Simulation summary

With r2SCAN, we obtain for orthorhombic K2LiAlN2 (Ibam, no. 72) a mass density of 2.68 g/cm3, a signed distance to the hull of all other phases (positive above) of 162 meV atom⁻¹ and an E_coh of 3.30 eV per atom. Calculations on K5AuSn4 (I-4) with r2SCAN yield a mass density of 3.65 g/cm3, a signed distance to the hull of all other phases (positive above) of 46 meV atom⁻¹ and an E_coh of 2.40 eV per atom. Calculations on half-Heusler ScPtSb (F-43m) with PBE yield a mass density of 9.20 g/cm3, a signed distance to the hull of all other phases (positive above) of -245 meV atom⁻¹ and an E_coh of 5.28 eV per atom. With r²SCAN+rVV10, we obtain for orthorhombic silver copper sulfide (Cmcm, no. 63) a mass density of 6.09 g/cm3, a signed distance to the hull of all other phases (positive above) of 46 meV atom⁻¹ and an E_coh of 3.61 eV per atom. As measured, AgCuS (Cmcm) has a density of 6.26 g/cm³ (stromeyerite, from X-ray cell). With PBE, we obtain for orthorhombic ScCrB4 (Cmmm, no. 65) a mass density of 4.33 g/cm3, an E_coh of 6.24 eV per atom and a total DOS at the Fermi energy of 0.07 per eV per atom. With r2SCAN, we obtain for cubic potassium thioantimonate (I-43m, no. 217) a mass density of 2.61 g/cm3. Calculations on Ni2PSe (P-6m2) with PBE yield a mass density of 6.68 g/cm3, an E_coh of 4.19 eV per atom and a total DOS at the Fermi energy of 0.64 per eV per atom. Calculations on tetragonal yttrium oxybromide (P4/nmm, no. 129) with r2SCAN yield a mass density of 4.84 g/cm3.